Simulation summary

Q: What does G₀W₀@r2SCAN, with spin-orbit coupling where it matters, at 300 K give for LaAsO3 [P21/m]?
A: The density-of-states mass of the holes by G0W0 is 2.78 mₑ.

Task: estimate the G₀W₀@r2SCAN, with spin-orbit coupling where it matters, at 300 K result for Zn3MoN4 [Pmn21] (start: r²SCAN, carriers: holes).
Answer: density-of-states mass of the holes by G0W0 1.40 mₑ

Q: What does G₀W₀@r2SCAN, with spin-orbit coupling where it matters, at 300 K give for orthorhombic lanthanum lutetium oxide?
A: The density-of-states mass of the holes by G0W0 is 3.13 mₑ.

Q: What does G₀W₀@r2SCAN, with spin-orbit coupling where it matters, at 300 K give for ordered Cd0.8Zn0.2Se [R3m, no. 160]?
A: The density-of-states mass of the holes by G0W0 is 0.75 mₑ.

Q: What does G₀W₀@r2SCAN, with spin-orbit coupling where it matters, at 300 K give for AgV3O8 [P21/m, no. 11]?
A: The density-of-states mass of the holes by G0W0 is 12.10 mₑ.

Task: estimate the G₀W₀@r2SCAN, with spin-orbit coupling where it matters, at 300 K result for Na2MgSiO4 [Pc, no. 7].
Answer: density-of-states mass of the holes by G0W0 5.87 mₑ

Q: What does G₀W₀@r2SCAN, with spin-orbit coupling where it matters, at 300 K give for Ag2O3 [Fdd2] (start: r²SCAN, carriers: holes)?
A: The density-of-states mass of the holes by G0W0 is 6.92 mₑ.

Q: What does G₀W₀@r2SCAN, with spin-orbit coupling where it matters, at 300 K give for cadmium(II) telluride (start: r²SCAN, carriers: holes)?
A: The density-of-states mass of the holes by G0W0 is 0.83 mₑ.

Q: What does G₀W₀@r2SCAN, with spin-orbit coupling where it matters, at 300 K give for calcium difluoride [Fm-3m, no. 225]?
A: The density-of-states mass of the holes by G0W0 is 7.84 mₑ.

Q: What does G₀W₀@r2SCAN, with spin-orbit coupling where it matters, at 300 K give for B20 RuGe [P213, no. 198]?
A: The density-of-states mass of the holes by G0W0 is 4.25 mₑ.